DFT results

The (20-1) surface of Sn4Se3S2 (C2/m) (ending in half a plane of Sn over S and, on the other side, ending in half a plane of Sn over Se) was studied in r2SCAN+rVV10, where its surface energy averaged over both terminations equals 0.30 J/m2 and its mean tensile surface stress τ (in-plane average) equals 0.7 N/m.